Computed values

When B2 CoAl [Pm-3m] is calculated with DFT (r2SCAN), the F_vib including zero-point energy at 50 K is 53 meV/atom, the F_vib including zero-point energy at 100 K is 52 meV/atom, the F_vib including zero-point energy at 200 K is 43 meV/atom, the F_vib including zero-point energy at 298 K is 27 meV/atom, the F_vib including zero-point energy at 600 K is -65 meV/atom and the F_vib including zero-point energy at 1000 K is -243 meV/atom.
We ran r²SCAN+rVV10 and r²SCAN on Rb₂Se₄W [Pnma, #62] and found that its frequency of the strongest IR mode is 314 cm-1, its intensity of the strongest infrared line is 164 km/mol, its IR intensity summed over all modes is 613 km/mol and its frequency of the highest polar LO mode is 330 cm-1.